Formula & System & Functional & Remark & Isotropic ⁷⁵As hyperfine coupling a [MHz] & Axial ⁷⁵As hyperfine coupling b (A∥ = a + 2b) [MHz] \\
\hline
GaAs & Be substituting for Ga paired with an As vacancy defect, charge +1, spin 1/2, about Cs symmetry, nucleus: As with 4 Ga at 2.45 to 2.46 Å, 6.19 Å from the atom with the most spin & HSE06 & this charge is never the stable one; the isotropic part lacks core polarization; in a test radical the isotropic part was over 25% off the all-electron value & 29.6 & 4.34 \\